Computed values

| crystal | symmetry | functional | energy of mixing ΔE_mix (reference states: Pb3ZnSTe3 and Pb3ZnSSe3, both in space group Amm2) [meV atom⁻¹] |
|---|---|---|---|
| ZnPb3STe2Se | #6 | HSE06 | 11.38 |